Simulation summary

r2SCAN predicts that Pa₂CeLiSe₄ (P2/m, no. 10) has an E_f of -1.62 eV atom⁻¹.
r²SCAN+rVV10 gives C8H22N8NiO10 (P-1) an E_f of -0.62 eV atom⁻¹.
r²SCAN+U+rVV10 predicts that MnMgPbBr₆ (P3̄1c, no. 163) has an E_f of -1.31 eV atom⁻¹.
r2SCAN predicts that AlZnPd (I4mm, no. 107) has an E_f of -0.56 eV atom⁻¹.
r2SCAN predicts that Rh₆TaSc₅ (Cmmm, no. 65) has an E_f of -0.95 eV atom⁻¹.
r2SCAN predicts that Zn₂MgSrO₄ (I4̄2m, no. 121) has an E_f of -2.20 eV atom⁻¹.
r2SCAN predicts that CuCo5Te8 (F-43m) has an E_f of -0.13 eV atom⁻¹.
r2SCAN gives Sn₂Rh₂Mg₃ (R3̄m, no. 166) an E_f of -0.49 eV atom⁻¹.